First-principles data

DFT-r2SCAN predicts that Y3Rh2Ag [P4/mmm, #123] has a resistivity from phonons at 300 K (in the basal plane) of 12.98 μΩ cm, a resistivity from phonons at 300 K (along c) of 15.72 μΩ cm, an electron-phonon coupling constant λ of 0.266 and an electrons' mean free path at 300 K of 10.39 nm.
DFT-r2SCAN predicts that Pd2AuZn6 [P-62m, #189] has a resistivity from phonons at 300 K (in the basal plane) of 9.337 μΩ cm, a resistivity from phonons at 300 K (along c) of 18.31 μΩ cm, an electron-phonon coupling constant λ of 0.447 and an electrons' mean free path at 300 K of 10.46 nm.
DFT-r2SCAN predicts that W2CuAl5 [P4/mmm, #123] (remark: doubtful) has a resistivity from phonons at 300 K (in the basal plane) of 27.78 μΩ cm, a resistivity from phonons at 300 K (along c) of 13.49 μΩ cm, an electron-phonon coupling constant λ of 0.094 and an electrons' mean free path at 300 K of 33.93 nm.
DFT-r2SCAN predicts that CoAuIn3 [P3m1, #156] has a resistivity from phonons at 300 K (in the basal plane) of 9.525 μΩ cm, a resistivity from phonons at 300 K (along c) of 19.79 μΩ cm, an electron-phonon coupling constant λ of 0.164 and an electrons' mean free path at 300 K of 17.66 nm.
DFT-r2SCAN gives Zr6AlSn [P4/mmm, #123] a resistivity from phonons at 300 K (in the basal plane) of 66.78 μΩ cm, a resistivity from phonons at 300 K (along c) of 79.99 μΩ cm, an electron-phonon coupling constant λ of 0.724 and an electrons' mean free path at 300 K of 3.123 nm.
DFT-r2SCAN gives ZrCuAl2 [P4/mmm] a resistivity from phonons at 300 K (in the basal plane) of 15.82 μΩ cm, a resistivity from phonons at 300 K (along c) of 11.36 μΩ cm, an electron-phonon coupling constant λ of 0.265 and an electrons' mean free path at 300 K of 11.54 nm.
DFT-r2SCAN gives MgScTi [P3m1, #156] (remark: doubtful) a resistivity from phonons at 300 K (in the basal plane) of 112.0 μΩ cm, a resistivity from phonons at 300 K (along c) of 350.6 μΩ cm, an electron-phonon coupling constant λ of 0.506 and an electrons' mean free path at 300 K of 1.959 nm.
DFT-r2SCAN gives LiYAl4 [P-3m1] a resistivity from phonons at 300 K (in the basal plane) of 27.92 μΩ cm, a resistivity from phonons at 300 K (along c) of 44.39 μΩ cm, an electron-phonon coupling constant λ of 0.365 and an electrons' mean free path at 300 K of 6.651 nm.
DFT-PBEsol gives PtPd [P63/mmc, #194] (at the lattice parameters of PtAu) a resistivity from phonons at 300 K (in the basal plane) of 17.11 μΩ cm, a resistivity from phonons at 300 K (along c) of 42.16 μΩ cm, an electron-phonon coupling constant λ of 0.593 and an electrons' mean free path at 300 K of 3.060 nm.
DFT-r2SCAN gives CoCuIn3 [P3m1, #156] a resistivity from phonons at 300 K (in the basal plane) of 8.941 μΩ cm, a resistivity from phonons at 300 K (along c) of 16.65 μΩ cm, an electron-phonon coupling constant λ of 0.155 and an electrons' mean free path at 300 K of 17.08 nm.
DFT-r2SCAN gives BaZn2InSn [I-4m2] a resistivity from phonons at 300 K (in the basal plane) of 17.09 μΩ cm, a resistivity from phonons at 300 K (along c) of 51.91 μΩ cm, an electron-phonon coupling constant λ of 0.462 and an electrons' mean free path at 300 K of 7.841 nm.
DFT-PBEsol predicts that PtAgCu [I4mm, #107] (at the lattice parameters of AuAgCu) has a resistivity from phonons at 300 K (in the basal plane) of 3.637 μΩ cm, a resistivity from phonons at 300 K (along c) of 4.881 μΩ cm, an electron-phonon coupling constant λ of 0.168 and an electrons' mean free path at 300 K of 24.33 nm.
DFT-r2SCAN predicts that Zr2AgCu [P4mm, #99] (at the lattice parameters of Ti2AgCu) has a resistivity from phonons at 300 K (in the basal plane) of 12.18 μΩ cm, a resistivity from phonons at 300 K (along c) of 12.57 μΩ cm, an electron-phonon coupling constant λ of 0.321 and an electrons' mean free path at 300 K of 9.070 nm.
DFT-r2SCAN predicts that YScRuAg [P4mm] has a resistivity from phonons at 300 K (in the basal plane) of 20.15 μΩ cm, a resistivity from phonons at 300 K (along c) of 9.808 μΩ cm, an electron-phonon coupling constant λ of 0.290 and an electrons' mean free path at 300 K of 9.309 nm.
DFT-r2SCAN gives Ni3Zn3Si [R-3m, #166] a resistivity from phonons at 300 K (in the basal plane) of 20.97 μΩ cm, a resistivity from phonons at 300 K (along c) of 17.04 μΩ cm, an electron-phonon coupling constant λ of 0.451 and an electrons' mean free path at 300 K of 5.526 nm.
DFT-PBEsol gives LaCuP [I41md, #109] (at the lattice parameters of LaRhP) a resistivity from phonons at 300 K (in the basal plane) of 67.75 μΩ cm, a resistivity from phonons at 300 K (along c) of 88.48 μΩ cm, an electron-phonon coupling constant λ of 0.515 and an electrons' mean free path at 300 K of 3.160 nm.
DFT-r2SCAN predicts that ScNiAl [P-62m, #189] has a resistivity from phonons at 300 K (in the basal plane) of 50.94 μΩ cm, a resistivity from phonons at 300 K (along c) of 22.61 μΩ cm, an electron-phonon coupling constant λ of 0.603 and an electrons' mean free path at 300 K of 3.347 nm.
DFT-r2SCAN predicts that BaSrAuGa [R3m, #160] has a resistivity from phonons at 300 K (in the basal plane) of 64.94 μΩ cm, a resistivity from phonons at 300 K (along c) of 92.75 μΩ cm, an electron-phonon coupling constant λ of 0.302 and an electrons' mean free path at 300 K of 6.514 nm.
DFT-r2SCAN gives ordered Hf0.5Zr0.5N [I41/amd, #141] a resistivity from phonons at 300 K (in the basal plane) of 15.04 μΩ cm, a resistivity from phonons at 300 K (along c) of 20.55 μΩ cm, an electron-phonon coupling constant λ of 0.867 and an electrons' mean free path at 300 K of 4.613 nm.
DFT-r2SCAN gives BaZnSi3 [I-4m2, #119] a resistivity from phonons at 300 K (in the basal plane) of 32.61 μΩ cm, a resistivity from phonons at 300 K (along c) of 514.5 μΩ cm, an electron-phonon coupling constant λ of 0.949 and an electrons' mean free path at 300 K of 4.332 nm.
DFT-r2SCAN predicts that Sr2Ir2GaSi [P4mm, #99] has a resistivity from phonons at 300 K (in the basal plane) of 36.87 μΩ cm, a resistivity from phonons at 300 K (along c) of 30.47 μΩ cm, an electron-phonon coupling constant λ of 0.281 and an electrons' mean free path at 300 K of 6.758 nm.
DFT-r2SCAN gives ordered YTe0.5Se0.5 [P4mm, #99] a resistivity from phonons at 300 K (in the basal plane) of 55.01 μΩ cm, a resistivity from phonons at 300 K (along c) of 181.0 μΩ cm, an electron-phonon coupling constant λ of 0.993 and an electrons' mean free path at 300 K of 2.982 nm.
DFT-PBEsol predicts that NbTiC [P4/nmm, #129] (remark: doubtful) has a resistivity from phonons at 300 K (in the basal plane) of 26.09 μΩ cm.
DFT-r2SCAN predicts that Sr2MgAu [R3m, #160] has a resistivity from phonons at 300 K (in the basal plane) of 21.41 μΩ cm, a resistivity from phonons at 300 K (along c) of 24.17 μΩ cm, an electron-phonon coupling constant λ of 0.309 and an electrons' mean free path at 300 K of 8.833 nm.